Simulation summary

Formula & Symmetry & Case & Method & Remark & Result \\
\hline
Ti7Cu3Al4 & P4mm & - & MACE-MPA-0 (machine-learned potential) & - & formation energy -0.3 eV per atom \\
indium monoselenide & - & sheet, biaxial strain ε_∥ = -0.75% & HSE06@PBE & - & theoretical smallest direct gap 2.217 eV \\
Bi4GaAlSb6 & Pm & - & r²SCAN & - & mean distance from the Bi site to its 4 nearest neighbours 3.084 Å \\
Y2HfSiO7 & Cm & - & r²SCAN & - & theoretical band gap 5.3 eV \\
BiSbSe2Te & R3m & biaxial ε_∥ = +0.75%, (0001) plane & revPBE+D3 & - & energy relative to the unstrained cell 0.734 meV/atom; mean in-plane stress, positive in tension 0.572 GPa \\
Cd2ZnS2Se & I-4m2 & +1% biaxial strain in the (001) plane, other dimensions held & DFT-LDA & - & theoretical smallest direct gap 1.036 eV \\
Be3Ga & P-6m2 & - & DFT-LDA & - & theoretical band gap 0.0 eV \\
LiMgPdAu & F-43m & - & GGA-PBEsol & - & density of states within about 0.2 eV of the Fermi level 0.332 states/eV per atom; mean Fermi velocity 8.591 10⁵ m/s; elastic constant C11 94.21 GPa; elastic constant C12 96.82 GPa; elastic constant C44 56.15 GPa \\
half-Heusler ScPdSb & - & biaxial ε_∥ = +2.25%, (110) plane & r2SCAN+rVV10 & - & energy relative to the unstrained cell 12.24 meV/atom; mean in-plane stress, positive in tension 4.062 GPa \\
PdCd2Al & Pm & - & MACE-MPA-0 (machine-learned potential) & without LO-TO splitting & highest zone-center phonon frequency 272 cm⁻¹ \\
AlLuTa2O8 & P2 & - & MACE-MPA-0 (machine-learned potential) & - & shear modulus (Hill average) 63.52 GPa; Young's modulus (Hill average) 170.7 GPa; Poisson's ratio (Hill average) 0.344; longitudinal speed of sound in a polycrystal 5.670 km/s; transverse speed of sound in a polycrystal 2.768 km/s; elastic Debye temperature 409.6 K \\
TiVO4 & Imm2 & - & AM05 & - & density of states within about 0.2 eV of the Fermi level 0.524 states/eV per atom; spin polarisation near the Fermi level 91.04 %; largest spin moment on one atom 0.938 μB \\
cubic silver(I) oxide & Pn-3m & - & LDA+U & - & elastic constant C11 103.9 GPa; elastic constant C12 102.7 GPa; elastic constant C44 -4.07 GPa \\
Cd3ZnS4 & Pm & biaxial ε_∥ = -1%, (001) plane & GGA-PBEsol & - & longest distance from Cd to its first shell of neighbours 2.531 Å; strain normal to the (001) plane 0.849 % \\
MnFe2Co & Pmmm & - & r²SCAN & - & net magnetic moment 2.6 μB per atom \\
CSi7 & R3 & - & GFN1-xTB (tight binding) & - & volume 17 Å³ per atom \\
ErCo4B & P6/mmm & - & GGA-PBE & - & formation energy -0.3 eV per atom \\
ZrC2 & I4_1/amd & - & DFT-LDA & - & density of states within about 0.2 eV of the Fermi level 0.557 states/eV per atom \\
Ag3CdNiSe4 & P-43m & opposite spins on successive (111) layers & RPBE & - & volume 26 Å³ per atom \\
NiN6H12O4 & C2/m & +3.6% [010] uniaxial strain & rev-vdW-DF2 & - & volume 8 Å³ per atom \\
HfZrN2Br2 & - & sheet, in-plane uniaxial ε = +3%, ⊥ shortest lattice translation & r²SCAN & doubtful & electron affinity 4.4 eV \\
Hf2NbSiO8 & P-4m2 & at 1.5 gigapascals & GGA-PBE & - & volume 11 Å³ per atom \\
W3Re & Immm & - & r²SCAN & - & volume 16 Å³ per atom \\
TlGaSeTe & Cm & - & PBEsol+D3(BJ) & doubtful: it includes the strain energy of another functional's geometry & formation energy -0.2 eV per atom \\